Compound  Space group  Case  Theory  Remark  Result
PdCs2F6  No. 225  holes  r²SCAN+SOC  The holes are so heavy that they may hop rather than move in bands, which the calculation assumes  Seebeck coefficient S at T = 900 K and doping concentration 1e+18 cm⁻³ 940 μV/K; Seebeck coefficient S at T = 900 K and doping concentration 1e+19 cm⁻³ 741 μV/K; Seebeck coefficient S at T = 900 K and doping concentration 1e+20 cm⁻³ 543 μV/K; Seebeck coefficient S at T = 900 K and doping concentration 1e+21 cm⁻³ 345 μV/K
MgSr2Sb2  No. 36  electrons  HSE06+SOC  -  Seebeck coefficient S at T = 900 K and doping concentration 1e+18 cm⁻³ -523 μV/K; Seebeck coefficient S at T = 900 K and doping concentration 1e+19 cm⁻³ -328 μV/K; Seebeck coefficient S at T = 900 K and doping concentration 1e+20 cm⁻³ -152 μV/K